Computed values

Within r2SCAN, Ag2Zn (P-3m1) is found to have a mean Bader charge (Ag) of -0.13 e and a mean Bader charge (Zn) of 0.27 e.
ZnRhMg4 (No. 140) was studied in r2SCAN, where its mean Bader charge (Mg) equals 1.33 e, its mean Bader charge (Rh) equals -3.59 e and its mean Bader charge (Zn) equals -1.72 e.
Within r2SCAN, Ca4Pt2Cu (R-3m) is found to have a mean Bader charge (Ca) of 1.31 e, a mean Bader charge (Pt) of -2.21 e and a mean Bader charge (Cu) of -0.81 e.
CuRh14Mg (No. 123) was studied in r2SCAN, where its mean Bader charge (Mg) equals 1.61 e, its mean Bader charge (Rh) equals -0.13 e and its mean Bader charge (Cu) equals 0.25 e.
PtCo5 (No. 65) was studied in r2SCAN, where its mean Bader charge (Co) equals 0.19 e and its mean Bader charge (Pt) equals -0.94 e.
Ni4TiHf2As4 (No. 6) was studied in r2SCAN, where its mean Bader charge (Hf) equals 1.64 e, its mean Bader charge (Ti) equals 1.46 e, its mean Bader charge (Ni) equals -0.20 e and its mean Bader charge (As) equals -0.98 e.
Ir5Mo (No. 189) was studied in r2SCAN, where its mean Bader charge (Mo) equals 1.18 e and its mean Bader charge (Ir) equals -0.24 e.
Ir3HoB2 (No. 191) was studied in r2SCAN, where its mean Bader charge (Ho) equals 1.73 e, its mean Bader charge (Ir) equals -0.61 e and its mean Bader charge (B) equals 0.05 e.